{"compound": "non-crystalline InGaZnO4", "system": "O atom (bonded to 2 In and 1 Ga; 2.95 Å from the defect) at an O vacancy (charge 0; the missing O was bonded to 1 In and 3 Zn; nearest metals In at 1.6 Å, Zn at 1.8 Å, Zn at 2.2 Å, Zn at 2.6 Å and In at 3.2 Å)", "method": "r2SCAN", "remark": "not checked against measurements; a learned potential made the glass; with the core hole its sign may differ", "initial-state O 1s binding-energy shift (relative to its element's mean in the defect-free film) [eV]": 0.15, "initial-state O 1s binding-energy shift (relative to the same atom without the defect) [eV]": 0.00}
{"compound": "reaction Ru(MeCp)* + O* → Ru(cyclo[C(CH2)CHCHCHCH])* + OH* on Ru(0001)", "method": "harmonic transition-state theory on rev-vdW-DF2", "remark": "this method missed its lab check on barriers; no saddle was found on the path", "log10 of the forward rate constant in s⁻¹ (200 °C, per site at unit coverages)": -2.7, "log10 of the forward rate constant in s⁻¹ (300 °C, per site at unit coverages)": 0.1, "log10 of the forward rate constant in s⁻¹ (400 °C, per site at unit coverages)": 2.1, "log10 of the backward rate constant in s⁻¹ (300 °C, per site at unit coverages)": 6.1}
{"compound": "bare Cu(111)", "system": "reaction Hf(MeCp)2Me(OMe) → Hf(MeCp)2(OMe)* + Me* (Hf(MeCp)2Me(OMe) = methoxo(methyl)bis(methylcyclopentadienyl)hafnium), 1.48 nm² cell", "method": "optB88-vdW//r²SCAN+rVV10", "remark": "r2SCAN+rVV10 missed its lab check on barriers; from a constrained structure, not a true saddle", "activation barrier (from the adsorbed state) [eV]": 0.67, "transition-state energy (relative to the separated reactants) [eV]": -0.40}
{"compound": "isolated platinum adatom at a B step on Pt(111)", "method": "PBEsol", "remark": "the same calculation in r2SCAN+rVV10 missed its lab check on metal adatoms", "adsorption energy at the step's foot, from the free atom (negative if bound) [eV]": -5.833}
{"compound": "vacuum-separated Hf0.5Zr0.5O2 (010) slab containing 6 cation planes and constructed from the non-centrosymmetric orthorhombic structure (space group Pca2_1)", "system": "P ∥ c, alternating Hf/Zr planes, 1×2 cell, clean", "method": "r²SCAN+rVV10", "remark": "not checked against measurements; it may have no barrier to the lower form; only metastable", "effective coordination number in cation layer 1 (counted from the surface, mean of both faces)": 5.4, "effective coordination number in cation layer 2 (counted from the surface, mean of both faces)": 6.8, "effective coordination number in cation layer 3 (counted from the surface, mean of both faces)": 6.9}
{"compound": "isolated neutral Mn–Tc atom pair", "system": "lowest state found, E_int/Vnn, with Vnn the nuclear repulsion energy", "method": "scalar-relativistic r²SCAN", "remark": "not checked against measurements; r2SCAN's free Tc atom has a configuration that isn't the lowest in CCSD(T)", "screening function (0.9 Å apart)": 0.00969, "screening function (1 Å apart)": 0.00627, "screening function (1.1 Å apart)": 0.00400, "screening function (1.2 Å apart)": 0.00245, "screening function (1.3 Å apart)": 0.00141, "screening function (1.4 Å apart)": 0.000742}
{"compound": "atomic Ni adsorbed on Ni(111)", "method": "rev-vdW-DF2", "net Bader charge on the adsorbate [e]": 0.08, "work function change on adsorption (one adsorbate per 0.85 nm²) [eV]": -0.45, "highest harmonic wavenumber of the adsorbate [cm-1]": 220}
{"compound": "gaseous SiH(NHMe)", "system": "name: hydrido(methylamido)silicon", "method": "r²SCAN-D4//ωB97X-D3(BJ)", "remark": "not checked against measurements; more diffuse functions might bind the anion more; the ion is at best metastable", "adiabatic electron affinity [eV]": 0.18, "anion vertical detachment energy [eV]": 0.40}
{"compound": "the gas-phase reaction TaF4(OEt) → TaHF4 + MeCHO", "method": "transition-state theory on ωB97M(2)//PBE0-D3(BJ)", "remark": "not checked against measurements; the saddle lies below the separated products", "log10 of the high-pressure rate constant in s⁻¹ (200 °C)": -7.9, "log10 of the high-pressure rate constant in s⁻¹ (300 °C)": -4.2, "log10 of the high-pressure rate constant in s⁻¹ (400 °C)": -1.6}
{"compound": "lone Mn adatom on the bare (001) facet of tetragonal W2N (isotypic with β-Mo2N)", "method": "RPBE", "remark": "the same calculation in r2SCAN+rVV10 missed its lab check on barriers; the adatom is metastable, as it's lower once it enters or rearranges the surface; the surface is metastable, as it has a lower form", "hopping diffusion barrier in the easiest direction [eV]": 0.565}
{"compound": "reaction 4 CuAl2(s) + [CuI]3(g) → AlI3(s) + 7 CuAl(s)", "method": "RPBE//rev-vdW-DF2", "remark": "this method missed its lab check, putting depositions too far uphill", "electronic reaction energy [eV]": -2.66, "reaction free energy with each gas at 1 bar (200 °C) [eV]": -1.52, "reaction free energy with each gas at 1 bar (300 °C) [eV]": -1.29, "reaction free energy with each gas at 1 bar (400 °C) [eV]": -1.07}
{"compound": "NH2 on the bare tungsten (110) surface", "system": "molecular adsorption, coverage 0.88 nm⁻²", "method": "r²SCAN+rVV10", "remark": "this method missed its lab check; at best metastable, as a reacted form is lower in r2SCAN+rVV10", "adsorption energy (negative if bound) [eV]": -3.91}
{"compound": "α-cristobalite SiO2(101) terminated by 4.9 non-geminal single silanol groups per nm²", "system": "reaction O-AlMe2* + H2O → O-AlMe(OH)* + CH4 (co-reactant's ligand exchange; following O-H* + AlMe3 → O-AlMe2* + CH4; the grafted Al is bonded to one O and one OH of the surface), in-plane supercell area 1.63 nm²", "method": "r²SCAN+rVV10", "remark": "this method missed its lab check on barriers", "activation barrier (from the adsorbed state) [eV]": 0.72, "transition-state energy (relative to the separated reactants) [eV]": -0.22, "reverse barrier (from the adsorbed products) [eV]": 0.99}
{"compound": "gaseous PH2(OtBu)", "system": "name: (tert-butoxy)phosphine", "method": "ωB97X-D3(BJ)", "zero-point energy [eV]": 3.952}
{"compound": "gas-phase reaction Te(SMe)2 → Te(SMe) + SMe", "method": "a collision-limit estimate on ωB97M(2)//PBE0-D3(BJ)", "remark": "not checked against measurements", "log10 of an upper bound on the high-pressure rate constant in s⁻¹ (200 °C)": -4.6, "log10 of an upper bound on the high-pressure rate constant in s⁻¹ (300 °C)": -0.5, "log10 of an upper bound on the high-pressure rate constant in s⁻¹ (400 °C)": 2.3}
{"compound": "gas-phase dissociation GaMe(OH)2 → GaMe(OH) + OH", "method": "CCSD(T)//ωB97X-D3(BJ)", "remark": "not checked against measurements", "bond dissociation energy at 0 K [eV]": 4.58}